Simulation summary

C15 TiCo2 (space group Fd-3m), Pt substituting for Co, 1 in 16 / DFT-r2SCAN / density of states within about 0.4 eV of the Fermi level: 1.329 states/eV per atom
Al₆CuRu₇ (space group P4/mmm), substitutional germanium on the aluminum site (Ge_Al) (site 2 of 3), doped with 16.7% germanium / DFT-r2SCAN / lattice constant a: 2.979 Å / lattice constant c: 20.83 Å / mean distance from the doped site to its 8 nearest neighbours: 2.556 Å / change in volume per atom: 0.213 %
InSbO₃ (space group R-3) / r2SCAN+D3(BJ) / formation energy: -1.65 eV/atom
B2 PdAl (space group Pm-3m), Pt substituting for Al, 1 in 16 / DFT-r2SCAN / lattice constant a: 3.056 Å / mean distance from the doped site to its 8 nearest neighbours: 2.804 Å / change in volume per atom: 0.417 %